{"compound": "Al-Sc compound Al2Sc", "space_group": "Fd-3m", "method": "PBEsol on rescaled r2SCAN geometries", "remark": "not checked against measurements", "bulk ballistic conductance per area at 300 K (along [1-21]) [×10¹⁵ S/m²]": 0.547}